Computed values

According to r²SCAN+U, Sr2GaMoO6 (P21/c) has a conduction-band density-of-states effective mass of 1.6 m_0, an effective conduction band density of states (300 K) of 5.1e+19 cm⁻³, an energy separation to the next conduction band of the same spin of 0.00 eV, an energy offset to the CBM of the other spin channel of 0.60 eV, an effective mass of a hole (m*h) of 4.2 m_0 and a m*_DOS,h of 3.8 m_0.